Computed values

binary-encounter-Bethe (BEB) theory on G0W0 levels//ωB97X-D3(BJ) gives gaseous SnMe(NH2)3 (name: triamido(methyl)tin) (remark: not checked against measurements) an E(σ_max) for electron-impact ionization of 72 eV.
HSE06 predicts that the tantalum–scandium complex (Ta_Hf–Sc_Hf) in HfZrO4 (HZO) in Pc, monoclinic (polar orthorhombic phase, Hf and Zr in alternate (001) planes, charge +1, spin 1/2, about C1 symmetry, nucleus: O with 2 Hf at 2.04 to 2.22 Å and 1 Zr at 2.15 Å, 2.56 Å from the atom with the most spin) has a principal component of A(¹⁷O) with the smallest absolute value of -0.01 MHz, an intermediate-magnitude principal value of the ¹⁷O hyperfine tensor of 0.30 MHz, a largest-magnitude principal value of the ¹⁷O hyperfine tensor of -50.4 MHz and a core-polarization contribution to the ¹⁷O isotropic hyperfine coupling constant of 14.3 MHz.
HSE06 ΔSCF on r2SCAN+rVV10 geometries predicts that a Mo atom (bonded to 12 C, and to Si of the surface) of intact adsorbed Mo(C6H6)2 on dehydrated amorphous SiO2 with strained, exposed Si sites and 1.4 free OH/nm² (θ = 0.69 nm⁻²) (remark: not checked against measurements; one small patch, and a learned potential made the glass; the surface is metastable, as it has a lower form; less sure for a transition metal in a compound) has a Mo 3d5/2 binding energy shift relative to Mo bonded to 12 C in gas-phase Mo(C6H6)2 of 1.85 eV.
r2SCAN molecular dynamics gives one impact of a neutral 50 eV Ar atom on β-Si3N4 (0001) face with 6.0 F/nm² plus 6.0 NH/nm² (normally incident, aimed 0.15 Å from H at height 0.7 Å and 0.52 Å from N at depth 0.2 Å, substrate temperature 0 K, depths relative to the highest substrate atom, negative above it) (remark: one trajectory, not a mean) a ΔE_pot(t = 0.8 fs) of -0.03 eV, a ΔE_pot(t = 5 fs) of 0.04 eV, a ΔE_pot(t = 9.2 fs) of 1.01 eV, a ΔE_pot(t = 13.5 fs) of 6.45 eV, a ΔE_pot(t = 16.7 fs) of 11.81 eV and a ΔE_pot(t = 18.3 fs) of 14.66 eV.